Calculated properties

Compound  Case  Theory  Remark  Result
polar orthorhombic (Pca21) Hf0.5Zr0.5O2 with Mg on 3.12% of the cation sites and compensating vacancies on 1.56% of the O sites  stress-free, one quasi-random Zr16Hf15MgO63 cell  DFT-PBEsol  not checked against measurements  calculated band gap (counting any defect levels) 3.68 eV
P21/c monoclinic phase of HfO2 with Ba dopants at 6.25% of cation sites and charge-neutralizing O vacancies at 3.12% of sites  ε_xx = ε_yy = +2% referred to the polar phase's (001) plane, this phase's own lowest-energy orientation, one SQS realization, Hf30Ba2O62  DFT-PBEsol  not checked against measurements  calculated band gap (counting any defect levels) 3.60 eV
rutile-type TiO2  (101) epitaxial film at a biaxial misfit strain of -2%, P21/c phase  DD-PBE0 on r2SCAN+rVV10 geometries  not checked against measurements  calculated band gap 3.00 eV
Gd-substituted GaN in the layered hexagonal phase, kept flat, with Gd at 16.7% cation-site occupancy  wz (0001) in-plane lattice, ε_∥ = +3%, 1 SQS, Ga40Gd8N48  DFT-PBEsol  the same calculation in HSE06 missed its lab check; 4f levels left out  calculated band gap (counting any defect levels) 1.18 eV